Calculated properties

crystal	symmetry	case	theory	result
K$_{2}$PbSiTe$_{4}$	C2/m	-	DFT (PBE)	atomic volume 34 Å^3/atom
AgCdSb	F$\bar{4}$3m	-	PET-OMAD-S (machine-learned potential)	formation energy 0.0 eV atom⁻¹
(001)-oriented Mo$_{4}$GaSe$_{8}$ surface	F$\bar{4}$3m	10.1 Å film	DFT (PBEsol)	specific surface energy 0.4 J/m²
(100)-oriented ordered In$_{0.8}$Ga$_{0.2}$Sb surface	Imm2	6.8 Å film	DFT (r2SCAN)	IP 4.8 eV
In2AlAs2Sb	Imm2	(010) surface, 4.3 Å film	DFT (PBEsol)	specific surface energy 0.5 J/m²
Al2GaBNP3	Amm2	-	MACE-MPA-0 (machine-learned potential)	atomic volume 16 Å^3/atom
HfZrO4	Cmmm	(010) surface, 6.9 Å film	DFT (PBE)	IP 7.4 eV
(010)-oriented Ca$_{3}$MnO$_{4}$ surface	C2/m	5.0 Å film	DFT (PBEsol)	vacuum work function 2.4 eV